Crystal	Case	Functional	Remark	Result
TMSDMA on bare IrO2(110)	coverage 0.83 per nm², intact	rev-vdW-DF2	distant slab atoms move, so it may depend on the cell's size; the thin slab distorts; at best metastable, as a reacted form is lower in r2SCAN+rVV10	min. d(H–Ir), adsorbate H to surface Ir 1.86 Å
atomic H adsorbed on Al/Ir-terminated IrAl(110) precovered with 2.9 PF3 per nm²	1.02 nm² cell	rev-vdW-DF2	-	minimum bond length from adsorbed-species hydrogen to surface iridium 1.63 Å